DFT results

Ga4ScAlAs6 in Cm, neutral As monovacancy (VAs) (site 4 of 6), 36-atom cell
functional: PBE
average outward breathing displacement of the defect's nearest neighbours: -0.405 Å
largest host-atom relaxation distance: 0.471 Å

ordered Zr0.25Hf0.75O2 in Cmmm, (010) face, 3.5 Å film
functional: PBE
work function φ: 5.80 eV